Calculated properties

Q: What does DFT-PBEsol give for Ag2TiN2 (P-3m1, #164)?
A: The lowest zone-center optical phonon frequency (negative if imaginary) is -32.99 cm⁻¹.

Task: estimate the rVV10 result for NbTeSe (P-3m1).
Answer: lowest zone-center optical phonon frequency (negative if imaginary) 15.69 cm⁻¹

Task: estimate the MACE-MPA-0 (machine-learned potential) result for ZrMoGaC (P3m1).
Answer: lowest zone-center optical phonon frequency (negative if imaginary) 35.44 cm⁻¹

Task: estimate the MACE-MPA-0 (machine-learned potential) result for Cs2Sn2O5 (C2/m).
Answer: lowest zone-center optical phonon frequency (negative if imaginary) -61.15 cm⁻¹

Task: estimate the CHGNet 0.3.0 (machine-learned potential) result for Tl2MnF6 (P-3m1, #164).
Answer: lowest zone-center optical phonon frequency (negative if imaginary) -79.50 cm⁻¹

Task: estimate the optB88-vdW result for HfSnSe4 (P-3m1).
Answer: lowest zone-center optical phonon frequency (negative if imaginary) 18.74 cm⁻¹

Q: What does PET-OMat-S (machine-learned potential) give for beta-strontium disilicide (I41/amd, #141)?
A: The lowest zone-center optical phonon frequency (negative if imaginary) is 118.6 cm⁻¹.

Q: What does DFT-PBEsol give for HfGeO4 (P-4m2)?
A: The lowest zone-center optical phonon frequency (negative if imaginary) is -69.26 cm⁻¹.

Q: What does SevenNet-0 (machine-learned potential) give for copper aluminium ditelluride (Pmn21, #31)?
A: The lowest zone-center optical phonon frequency (negative if imaginary) is 42.88 cm⁻¹.

Q: What does DFT-PBEsol give for K2AgCuTe2 (P-6m2)?
A: The lowest zone-center optical phonon frequency (negative if imaginary) is 38.02 cm⁻¹.

Task: estimate the DFT-HSE06 result for Ba5Mg (P-62m, #189).
Answer: lowest zone-center optical phonon frequency (negative if imaginary) 27.78 cm⁻¹

Q: What does SevenNet-l3i5 (machine-learned potential) give for Fe2Rh4InGa (P4/mmm, #123)?
A: The lowest zone-center optical phonon frequency (negative if imaginary) is 87.20 cm⁻¹.